Calculated properties

Crystal & System & Functional & Remark & Result \\
\hline
layered hexagonal (held flat) ZnO & stress-free & HSE06 on r2SCAN+rVV10 geometries & this method missed its lab check & calculated band gap 2.76 eV \\
4H-SiC (P63mc) with B on 6.25% of the Si sites (3.0×10²¹ cm⁻³) & periodic array of neutral dopants, site beside 4 C (hexagonal), at the undoped r2SCAN lattice, site symmetry 3m, no spin-orbit coupling & LAK on r2SCAN geometries & the same calculation in HSE06 missed its lab check; another form is close in energy, and other methods may prefer it & optical effective mass of the holes 1.15 m_e; unscreened plasma energy 1.90 eV \\